Simulation summary

HISS gives TiPd7 (No. 225) ((001) in-plane biaxial strain of +1.5%) a near-Fermi-level density of states (DOS, window half-width ≈ 0.2 eV) of 0.497 states/eV per atom, a strain energy of 4.248 meV atom⁻¹ and an average in-plane stress (tensile positive) of 2.840 GPa.

HSE06 predicts that MgPtZn (No. 38) has a near-Fermi-level density of states (DOS, window half-width ≈ 0.2 eV) of 0.219 states/eV per atom.

WC predicts that CuTl3Sb2Te2 (No. 115) has a near-Fermi-level density of states (DOS, window half-width ≈ 0.2 eV) of 0.170 states/eV per atom.

HISS predicts that Li4CuSi (No. 123) (at the lattice parameters of Au4CuSi) has a near-Fermi-level density of states (DOS, window half-width ≈ 0.2 eV) of 0.314 states/eV per atom.

PBEsol predicts that BaLiCuSi (R3m) (on the lattice of BaPdCuSi) has a near-Fermi-level density of states (DOS, window half-width ≈ 0.2 eV) of 0.436 states/eV per atom, a ⟨vF⟩ of 4.510 10⁵ m/s, a direction-averaged Drude plasma frequency of 3.606 eV, an in-plane Drude plasma frequency of 4.059 eV, an ωp ∥ c of 2.458 eV and a direction-averaged ρλ of 20.24 10⁻¹⁶ Ω m².

r²SCAN+SOC gives Ti2Si (No. 129) a near-Fermi-level density of states (DOS, window half-width ≈ 0.2 eV) of 0.873 states/eV per atom.

WC gives LiZrSe2 (P-3m1) (+0.75% uniaxial strain along [0001]) a near-Fermi-level density of states (DOS, window half-width ≈ 0.2 eV) of 0.417 states/eV per atom and a ⟨vF⟩ of 5.054 10⁵ m/s.

optB86b-vdW predicts that BaSrPdMg (No. 160) has a near-Fermi-level density of states (DOS, window half-width ≈ 0.2 eV) of 0.751 states/eV per atom.

r2SCAN gives TiGaSi (Cmcm) (+1.2% biaxial strain in the (001) plane) a near-Fermi-level density of states (DOS, window half-width ≈ 0.2 eV) of 0.490 states/eV per atom, a strain energy of 3.017 meV atom⁻¹ and an average in-plane stress (tensile positive) of 2.547 GPa.

PBEsol predicts that L12 HfPt3 has a near-Fermi-level density of states (DOS, window half-width ≈ 0.2 eV) of 0.065 states/eV per atom, a direction-averaged Drude plasma frequency of 2.258 eV and a direction-averaged ρλ of 82.47 10⁻¹⁶ Ω m².

PBEsol predicts that TiAu5 (No. 65) has a near-Fermi-level density of states (DOS, window half-width ≈ 0.2 eV) of 0.752 states/eV per atom, a spin polarisation near the Fermi level of 27.50 % and a largest single-site spin moment (m_max) of 0.446 μ_B.

HISS gives ZrCr2Mn (F-43m) a near-Fermi-level density of states (DOS, window half-width ≈ 0.2 eV) of 0.656 states/eV per atom and a ⟨vF⟩ of 4.295 10⁵ m/s.

r2SCAN predicts that Sn3Pb6Si (No. 160) has a near-Fermi-level density of states (DOS, window half-width ≈ 0.2 eV) of 0.210 states/eV per atom.

TM gives Pt3Ag (No. 187) a near-Fermi-level density of states (DOS, window half-width ≈ 0.2 eV) of 1.081 states/eV per atom and a ⟨vF⟩ of 4.287 10⁵ m/s.

rVV10 predicts that PtPd5 (No. 187) has a near-Fermi-level density of states (DOS, window half-width ≈ 0.2 eV) of 2.467 states/eV per atom.

TASK predicts that AgCuAl6 (No. 65) has a near-Fermi-level density of states (DOS, window half-width ≈ 0.2 eV) of 0.266 states/eV per atom.

r2SCAN gives TiTaNb2Ge2 (No. 99) a near-Fermi-level density of states (DOS, window half-width ≈ 0.2 eV) of 0.476 states/eV per atom.

LDA gives ZrV4W (No. 216) (external pressure of 9 GPa) a near-Fermi-level density of states (DOS, window half-width ≈ 0.2 eV) of 1.319 states/eV per atom.

r²SCAN+SOC gives YHfN2 (No. 166) a near-Fermi-level density of states (DOS, window half-width ≈ 0.2 eV) of 0.214 states/eV per atom and a ⟨vF⟩ of 9.082 10⁵ m/s.

vdW-DF2 gives CaCdCu4 (No. 216) a near-Fermi-level density of states (DOS, window half-width ≈ 0.2 eV) of 0.558 states/eV per atom.

HSE06 predicts that TiPtNiZn (I-4m2) (-2.25% uniaxial strain along [100]) (remark: doubtful: the average over energy may be far from the value at the Fermi level itself, and can even change the other way) has a near-Fermi-level density of states (DOS, window half-width ≈ 0.2 eV) of 0.116 states/eV per atom.

PBEsol predicts that Ba4CoCuAg2N2 (No. 139) has a near-Fermi-level density of states (DOS, window half-width ≈ 0.2 eV) of 0.480 states/eV per atom, a shear modulus (VRH average) of 29.36 GPa, a polycrystalline Young's modulus (Hill) of 75.29 GPa, an elastic constant C11 of 78.22 GPa, an elastic constant C12 of 44.53 GPa and an elastic constant C13 of 24.73 GPa.

PBEsol gives Ca2LaAlN (No. 123) a near-Fermi-level density of states (DOS, window half-width ≈ 0.2 eV) of 1.000 states/eV per atom, a shear modulus (VRH average) of 36.99 GPa, a polycrystalline Young's modulus (Hill) of 91.72 GPa, an elastic constant C11 of 93.86 GPa, an elastic constant C12 of 27.35 GPa and an elastic constant C13 of 43.97 GPa.

WC predicts that MnBeGeSiAs4 (No. 82) has a near-Fermi-level density of states (DOS, window half-width ≈ 0.2 eV) of 0.104 states/eV per atom, a spin polarisation near the Fermi level of 7.06 % and a largest single-site spin moment (m_max) of 3.884 μ_B.

HSE06 predicts that hcp zinc metal (No. 194) (initially HCP) has a near-Fermi-level density of states (DOS, window half-width ≈ 0.2 eV) of 0.159 states/eV per atom and a ⟨vF⟩ of 16.17 10⁵ m/s.

PBEsol gives MoRh2Al3 (No. 123) a near-Fermi-level density of states (DOS, window half-width ≈ 0.2 eV) of 0.705 states/eV per atom, a shear modulus (VRH average) of 68.57 GPa, a polycrystalline Young's modulus (Hill) of 184.6 GPa, an elastic constant C11 of 251.8 GPa, an elastic constant C12 of 209.0 GPa and an elastic constant C13 of 156.1 GPa.

PBEsol+SOC predicts that Mn5Si (No. 65) has a near-Fermi-level density of states (DOS, window half-width ≈ 0.2 eV) of 1.208 states/eV per atom, a largest single-site spin moment (m_max) of 2.207 μ_B and a max. abs. orbital moment on a single atom of 0.007 μ_B.

PBEsol gives Li2In (No. 139) a near-Fermi-level density of states (DOS, window half-width ≈ 0.2 eV) of 0.253 states/eV per atom, a ⟨vF⟩ of 10.17 10⁵ m/s, a direction-averaged Drude plasma frequency of 6.748 eV, an in-plane Drude plasma frequency of 7.883 eV, an ωp ∥ c of 3.510 eV and a direction-averaged ρλ of 11.93 10⁻¹⁶ Ω m².

r²SCAN+rVV10 gives AlB2-type yttrium disilicide (+3.6% axial strain in the [1-100] direction) a near-Fermi-level density of states (DOS, window half-width ≈ 0.2 eV) of 0.452 states/eV per atom, a ⟨vF⟩ of 7.658 10⁵ m/s and a tension-positive uniaxial stress of -1.760 GPa.

PBEsol gives MoSi2-type Ti2Pd (I4/mmm) (+1.5% biaxial strain in the (110) plane) a near-Fermi-level density of states (DOS, window half-width ≈ 0.2 eV) of 0.644 states/eV per atom, a ⟨vF⟩ of 4.049 10⁵ m/s, a strain energy of 5.265 meV atom⁻¹ and an average in-plane stress (tensile positive) of 3.464 GPa.

rev-vdW-DF2 predicts that Nb2WCN2 (No. 38) (strained +3% in shear between [010] and [001]) has a near-Fermi-level density of states (DOS, window half-width ≈ 0.2 eV) of 0.178 states/eV per atom.

PBEsol gives Hf2RuRh (P4/mmm) a near-Fermi-level density of states (DOS, window half-width ≈ 0.2 eV) of 0.687 states/eV per atom, a ⟨vF⟩ of 4.181 10⁵ m/s, a shear modulus (VRH average) of 63.20 GPa, a polycrystalline Young's modulus (Hill) of 171.8 GPa, an elastic constant C11 of 282.4 GPa and an elastic constant C12 of 156.2 GPa.